Computed values

With HSE06+D3, we obtain for the neutral Se vacancy in DyBiSe3 (R3m) (remark: 4f moments left out) a change in total supercell magnetisation on introducing a vacancy of 0.00 Bohr magnetons.
Calculations on a neutral S vacancy in monoclinic NaSbS2 (C2/c) with DFT-r2SCAN yield a change in total supercell magnetisation on introducing a vacancy of 0.00 Bohr magnetons.